DFT results

With DFT (PBEsol), we obtain for a neutral N-on-Al antisite (next to 4 P) in Ga2Al2NP3 (space group P3m1) (32-atom cell) (remark: doubtful) a cell spin magnetic moment of 0.222 μB and a largest single-site spin moment (m$_{max}$) of 0.023 μB. With DFT (PBEsol), we obtain for a neutral missing tungsten atom (site 2 of 2) in orthorhombic WIr$_{2}$Co (space group Amm2) (32-atom cell) (remark: doubtful) a cell spin magnetic moment of 0.946 μB. With DFT (PBEsol), we obtain for a substitutional indium impurity at the tin site (site 2 of 2) in monoclinic SnTaO$_{3}$ (space group C2) (1 in 6) (remark: doubtful: the moment doesn't fit the electron count, so bands are partly filled on this k-mesh) a cell spin magnetic moment of 0.559 μB and a largest single-site spin moment (m$_{max}$) of 0.024 μB. Calculations on a substitutional barium impurity at the potassium site in trigonal KNaPH (space group P3m1) (1 in 18) with DFT (PBEsol) (remark: doubtful) yield a cell spin magnetic moment of 0.241 μB and a largest single-site spin moment (m$_{max}$) of 0.006 μB. Calculations on a neutral missing copper atom in trigonal Ba$_{3}$Mg$_{2}$Cu$_{2}$Sb$_{4}$ (space group P$\bar{3}$m1) (44-atom cell) with DFT-LDA (remark: doubtful: the moment doesn't fit the electron count, so bands are partly filled on this k-mesh) yield a cell spin magnetic moment of 0.511 μB and a largest single-site spin moment (m$_{max}$) of 0.083 μB. With LMBJ, we obtain for a neutral missing copper atom in cubic CuInAl$_{4}$O$_{8}$ (space group F$\bar{4}$3m) (56-atom cell) a cell spin magnetic moment of 1 μB and a largest single-site spin moment (m$_{max}$) of 0.313 μB. Calculations on a substitutional selenium impurity at the fluorine site (site 1 of 3) in cryolite-type sodium hexafluoroscandate (1 in 24) with mBEEF yield a cell spin magnetic moment of 1 μB and a largest single-site spin moment (m$_{max}$) of 0.540 μB. Calculations on a substitutional arsenic impurity at the selenium site (next to 3 Bi) in trigonal Ca$_{2}$Bi$_{2}$Se$_{5}$ (space group P$\bar{3}$m1) (5% As) with rVV10 (remark: doubtful: the moment doesn't fit the electron count, so bands are partly filled on this k-mesh) yield a cell spin magnetic moment of 0.553 μB and a largest single-site spin moment (m$_{max}$) of 0.130 μB. With HSE06 hybrid DFT, we obtain for Hf substituting for Nb in NbVF6 (space group Fm-3m) (1 in 4) (remark: not the ground state) a cell spin magnetic moment of 9 μB and a largest single-site spin moment (m$_{max}$) of 2.689 μB. Calculations on a substitutional arsenic impurity at the sulfur site in tetragonal LiAgAl$_{2}$S$_{4}$ (space group I$\bar{4}$) (1 in 16) with DFT (PBEsol) yield a cell spin magnetic moment of 1 μB and a largest single-site spin moment (m$_{max}$) of 0.297 μB. Calculations on a substitutional cadmium impurity at the indium site in tetragonal InAl$_{4}$P$_{5}$ (space group I$\bar{4}$m2) (1 in 5) with r2SCAN+D3(BJ)-ATM (remark: doubtful: the moment doesn't fit the electron count, so bands are partly filled on this k-mesh) yield a cell spin magnetic moment of 0.834 μB and a largest single-site spin moment (m$_{max}$) of 0.066 μB. With r2SCAN meta-GGA, we obtain for a substitutional mercury impurity at the lithium site in rhombohedral LiLuC$_{2}$O$_{6}$ (space group R$\bar{3}$) (1 in 4) a cell spin magnetic moment of 1 μB and a largest single-site spin moment (m$_{max}$) of 0.351 μB. Calculations on Lu substituting for Ca in CaHfSiO5 (space group C2/c) (25% Lu) with rev-vdW-DF2 (remark: doubtful) yield a cell spin magnetic moment of 0.000 μB and a largest single-site spin moment (m$_{max}$) of 0.000 μB. Calculations on a substitutional nitrogen impurity at the oxygen site (site 4 of 4) in orthorhombic Sn$_{3}$GeO$_{8}$ (space group Pmmm) (1 in 16) with PBEsol+D3(BJ) yield a cell spin magnetic moment of 1 μB and a largest single-site spin moment (m$_{max}$) of 0.737 μB. With DFT (PBEsol), we obtain for a neutral native rubidium interstitial in tetragonal Rb$_{2}$MgMnF$_{6}$ (space group P4/mmm) (30-atom cell) (remark: not the ground state) a cell spin magnetic moment of 14.09 μB and a largest single-site spin moment (m$_{max}$) of 4.223 μB. Calculations on V substituting for W in Ba2ZnWO6 (space group Fm-3m) (1 in 4) with DFT (PBEsol) (remark: doubtful) yield a cell spin magnetic moment of 0.999 μB. With r2SCAN+rVV10, we obtain for a neutral missing chlorine atom (2-fold site) in a sheet of LiZnCl$_{3}$ (40-atom cell) a cell spin magnetic moment of 1 μB and a largest single-site spin moment (m$_{max}$) of 0.106 μB. Calculations on a neutral missing nitrogen atom in orthorhombic H$_{2}$HgNCl (space group Pmma) (40-atom cell) with EV93 yield a cell spin magnetic moment of 0.998 μB and a largest single-site spin moment (m$_{max}$) of 0.154 μB. Calculations on a substitutional silver impurity at the tin site (site 1 of 2) in rhombohedral tin disulfide (space group R$\bar{3}$m) (1 in 12) with r2SCAN meta-GGA (remark: doubtful: the moment doesn't fit the electron count, so bands are partly filled on this k-mesh) yield a cell spin magnetic moment of 0.778 μB and a largest single-site spin moment (m$_{max}$) of 0.140 μB. Calculations on a substitutional bismuth impurity at the selenium site in monoclinic Hg$_{2}$Zn$_{2}$S$_{3}$Se (space group Cm) (1 in 4) with HSE06 hybrid DFT (remark: doubtful) yield a cell spin magnetic moment of 0.500 μB and a largest single-site spin moment (m$_{max}$) of 0.161 μB. With rVV10, we obtain for a substitutional niobium impurity at the silicon site in CdI2-type silicon disulfide (space group P$\bar{3}$m1) (1 in 9) (remark: doubtful: the moment doesn't fit the electron count, so bands are partly filled on this k-mesh) a cell spin magnetic moment of 0.779 μB and a largest single-site spin moment (m$_{max}$) of 0.320 μB. With DFT (PBEsol), we obtain for a substitutional zinc impurity at the aluminum site in orthorhombic strontium thioaluminate (space group Cccm) (1 in 12) (remark: doubtful) a cell spin magnetic moment of 0.499 μB and a largest single-site spin moment (m$_{max}$) of 0.085 μB. Calculations on a neutral missing oxygen atom (site 1 of 2) in monoclinic lithium metatitanate (space group C2/c) (36-atom cell) with r2SCAN meta-GGA (remark: doubtful: the moment doesn't fit the electron count, so bands are partly filled on this k-mesh) yield a cell spin magnetic moment of 1.253 μB and a largest single-site spin moment (m$_{max}$) of 0.327 μB. With OFR2, we obtain for Be substituting for Ni (site 1 of 2) in α-NiMoO4 (space group C2/m) (1 in 4) a cell spin magnetic moment of 5.999 μB and a largest single-site spin moment (m$_{max}$) of 1.574 μB. With DFT-LDA, we obtain for a substitutional bromine impurity at the selenium site (next to 1 La, 3 Na and 2 Y) in monoclinic Na$_{2}$LaYSe$_{4}$ (space group P2/m) (1 in 16) (remark: doubtful) a cell spin magnetic moment of 0.000 μB and a largest single-site spin moment (m$_{max}$) of 0.000 μB. Calculations on a neutral missing tin atom in orthorhombic Mg$_{2}$SnSiN$_{4}$ (space group P222$_{1}$) (32-atom cell) with TM yield a cell spin magnetic moment of 4.001 μB and a largest single-site spin moment (m$_{max}$) of 0.572 μB. Calculations on a neutral missing barium atom (8-fold site) in orthorhombic Ba$_{2}$SiSe$_{4}$ (space group Ama2) (28-atom cell) with r2SCAN meta-GGA (remark: doubtful: the moment doesn't fit the electron count, so bands are partly filled on this k-mesh) yield a cell spin magnetic moment of 1.498 μB and a largest single-site spin moment (m$_{max}$) of 0.361 μB. Calculations on a neutral missing cobalt atom in orthorhombic CuCoNiO$_{4}$ (space group Imma) (28-atom cell) with DFT (PBEsol) (remark: doubtful) yield a cell spin magnetic moment of 2.962 μB. With HLE17, we obtain for Ta substituting for Lu in scheelite-type LuVO4 (space group I41/a) (1 in 4) (remark: doubtful) a cell spin magnetic moment of 0.000 μB and a largest single-site spin moment (m$_{max}$) of 1.024 μB. With AM05, we obtain for a neutral S vacancy (next to 3 Cr and 1 In) in AuInCr4S8 (space group F-43m) (28-atom cell) a cell spin magnetic moment of 23.97 μB and a largest single-site spin moment (m$_{max}$) of 3.174 μB. Calculations on a substitutional sodium impurity at the strontium site in orthorhombic strontium yttrium oxide (space group Cmcm) (1 in 4) with SCAN+rVV10 yield a cell spin magnetic moment of 0.999 μB and a largest single-site spin moment (m$_{max}$) of 0.115 μB. With DFT (PBEsol), we obtain for a substitutional palladium impurity at the silver site in cubic silver tetracyanoborate (space group P$\bar{4}$3m) (1 in 4) a cell spin magnetic moment of 1 μB and a largest single-site spin moment (m$_{max}$) of 0.693 μB.